First-principles data

Calculations on the recoil ejection of HfF3 from the surface of fluorinated monoclinic HfO2(001), with 7.6 bridging F per nm², then modified (added HF: 0.9 per nm²) (Hf at z_top − 1.74 Å (z_top = highest atom), HfF₃ kicked as one unit along the outward normal with its shared ligands, bonded to the surface via 4 Hf-O and 2 F-Hf, A = 1.06 nm², T = 0 K, 11.89 eV recoil, single trajectory, fragment = kicked atoms + ligands that went with them − any that came off) with r2SCAN molecular dynamics (remark: may be off, as the trajectory didn't conserve energy well) yield a rise of the departing fragment (at 218.21 fs) of 3.50 Å, a rise of the departing fragment (at 300.71 fs) of 4.00 Å and a rise of the departing fragment (at 419.23 fs) of 4.50 Å.